Simulation summary

Compound & Case & Functional & Result \\
\hline
aqueous-phase Si(OH)$_{3}$-N(CH$_{3}$)$_{2}$ & unreacted, with the bond to be attacked shown as a dash & B3LYP-D4/C-PCM & distance between the central Si and the leaving N 1.695 Å \\
sixth transition state in the aqueous cleavage of the Si-N bond of Si(NH2)3-NHSiH3 (a cluster model of silicon nitride) by water (helped by H3PO4) & 3 further explicit waters, etchant at 1 mol/L, associative path; at this point: Si-N breaks & B3LYP-D4/C-PCM & distance between the central Si and the leaving N 2.662 Å; magnitude of the imaginary frequency ν‡ 116 cm^-1 \\
fifth transition state in the aqueous cleavage of the Si-N bond of Si(NH2)2(OH)-N(SiH3)2 (a cluster model of silicon nitride) by water (helped by H3PO4) & 3 further explicit waters, etchant at 1 mol/L, associative path; at this point: Si-O breaks & B3LYP-D4/C-PCM & distance between the central Si and the leaving N 1.766 Å; magnitude of the imaginary frequency ν‡ 72 cm^-1 \\
first transition state in the aqueous cleavage of the Si-N bond of Si(OSiH3)2(OH)-NHSiH3 (a cluster model of silicon oxynitride) by HF & 3 further explicit waters, etchant at 1 mol/L, associative path; at this point: Si-F forms and H transfer & B3LYP-D4/C-PCM & distance between the central Si and the leaving N 1.707 Å; magnitude of the imaginary frequency ν‡ 176 cm^-1; Si-F distance (forming bond) 2.169 Å; ∠(incoming group···central atom–leaving group) 82 deg \\
the first transition state in the aqueous cleavage of the Si-N bond of Si(NHSiH3)(NH2)2-NHSiH3 (a cluster model of silicon nitride) by HF & 3 further explicit waters, etchant at 1 mol/L, associative path; at this point: Si-F forms & B3LYP-D4/C-PCM & distance between the central Si and the leaving N 1.711 Å; magnitude of the imaginary frequency ν‡ 101 cm^-1; Si-F distance (forming bond) 2.309 Å; ∠(incoming group···central atom–leaving group) 80 deg \\
the fifth transition state in the aqueous cleavage of the Si-N bond of Si(NH2)2(OH)-NHSiH3 (a cluster model of silicon nitride) by H2SO4 & 3 further explicit waters, etchant at 1 mol/L, its parts already together, associative path; at this point: Si-O forms & B3LYP-D4/C-PCM & distance between the central Si and the leaving N 1.896 Å; magnitude of the imaginary frequency ν‡ 81 cm^-1; Si-O distance (forming bond) 2.652 Å; ∠(incoming group···central atom–leaving group) 70 deg \\
the second transition state in the aqueous cleavage of the Si-N bond of Si(CH3)2(NH2)-NHSiH3 (a cluster model of SiCN) by OH⁻ & 3 further explicit waters, etchant at 1 mol/L, associative path; at this point: Si-N breaks and H transfer & B3LYP-D4/C-PCM & distance between the central Si and the leaving N 2.091 Å; magnitude of the imaginary frequency ν‡ 1102 cm^-1 \\
the fifth transition state in the aqueous cleavage of the Si-N bond of Si(NHSiH3)2(OH)-NHSiH3 (a cluster model of silicon nitride) by HF with H3PO4 & 3 further explicit waters, etchant at 1 mol/L, its parts already together, associative path; at this point: Si-N breaks & B3LYP-D4/C-PCM & distance between the central Si and the leaving N 2.574 Å; magnitude of the imaginary frequency ν‡ 103 cm^-1 \\
fourth transition state in the aqueous cleavage of the Si-N bond of SiF3-N(SiH3)2 (a cluster model of silicon nitride) by H2PO4⁻ & 3 further explicit waters, etchant at 1 mol/L, associative path; at this point: H transfer & B3LYP-D4/C-PCM & distance between the central Si and the leaving N 1.908 Å; magnitude of the imaginary frequency ν‡ 698 cm^-1 \\
fourth transition state in the aqueous cleavage of the Si-N bond of Si(NH2)3-N(CH3)SiH3 (a cluster model of SiCN) by H3PO4 & 3 further explicit waters, etchant at 1 mol/L, associative path; at this point: Si-N breaks & B3LYP-D4/C-PCM & distance between the central Si and the leaving N 2.985 Å; magnitude of the imaginary frequency ν‡ 54 cm^-1 \\
third transition state in the aqueous cleavage of the Si-N bond of SiH(NH2)2-NHSiH3 (a cluster model of hydrogen-rich nitride or polysilazane) by F⁻ & 3 further explicit waters, etchant at 1 mol/L, associative path; at this point: Si-N breaks & B3LYP-D4/C-PCM & distance between the central Si and the leaving N 2.938 Å; magnitude of the imaginary frequency ν‡ 121 cm^-1 \\
transition state of the gas-phase silylation Ti(N(CH3)2)4 + Si2H6 → Ti(N(CH3)2)3(SiH3) + SiH3N(CH3)2 & S = 0 pathway & ωB97X-D3(BJ) & Si-N distance (forming bond) 1.85 Å; Mayer bond order of the incipient Si···N bond 0.74 \\
first transition state in the aqueous cleavage of the Si-N bond of Si(NH2)2-NH in the ring Si(NH2)2NH(SiH2NH) (a cluster model of silicon nitride) by H3PO4 & 3 further explicit waters, etchant at 1 mol/L, associative path; at this point: Si-O forms & B3LYP-D4/C-PCM & distance between the central Si and the leaving N 1.733 Å; magnitude of the imaginary frequency ν‡ 74 cm^-1; Si-O distance (forming bond) 2.544 Å; ∠(incoming group···central atom–leaving group) 166 deg \\
third transition state in the aqueous cleavage of the Si-N bond of Si(OPO(OH)2)(OH)2-NHSiH3 (a cluster model of nitride in phosphoric acid) by F⁻ & 3 further explicit waters, etchant at 1 mol/L, associative path; at this point: Si-N breaks & B3LYP-D4/C-PCM & distance between the central Si and the leaving N 2.701 Å; magnitude of the imaginary frequency ν‡ 46 cm^-1 \\
fourth intermediate in the aqueous cleavage of the Si-N bond of Si(NH2)2(OH)-NHSiH3 (a cluster model of silicon nitride) by H2F3⁻ & 3 further explicit waters, etchant at 1 mol/L, associative path; at this point: adduct & B3LYP-D4/C-PCM & distance between the central Si and the leaving N 1.960 Å \\
fourth transition state in the aqueous cleavage of the Si-N bond of Si(NH2)2(OH)-NHSiH3 (a cluster model of silicon nitride) by water (helped by H2PO4⁻) & 3 further explicit waters, etchant at 1 mol/L, associative path; at this point: H transfer & B3LYP-D4/C-PCM & distance between the central Si and the leaving N 1.781 Å; magnitude of the imaginary frequency ν‡ 656 cm^-1 \\